DFT results

PBE0-D3(BJ)//ωB97X-D3(BJ) run on gas-phase MoOCl3···AlI3 adduct formed prior to ligand exchange to MoOCl2I and AlClI2, total electron spin 1/2 (remark: not checked against measurements) finished: enthalpy at 298 K relative to the separated reactants = -103.3 kJ/mol